First-principles data

- GaNb₄Te₄Se₄ (F-43m): r2SCAN+rVV10 d_NN(Nb–Se) 2.55 Å, d_NN(Ga–Te) 2.57 Å
- Na₃Cr₂TiSe₆ (C2/m): DFT (r2SCAN) Ti NQCC (absolute value) 41.4 MHz, frequency of the uppermost Ti NQR line 8.88 MHz
- CoInTiSe₃ (P2₁/m): DFT (r2SCAN) rigidity modulus 20.0 GPa, modulus of elasticity 48.9 GPa, Poisson's coefficient ν 0.22, ρ_calc 5.54 g/cm3, inverse volume compressibility 25.5 GPa, universal anisotropic index 1.7
- YFe2O4 (P-1): r2SCAN+U mean atomic volume 12.6 A^3/atom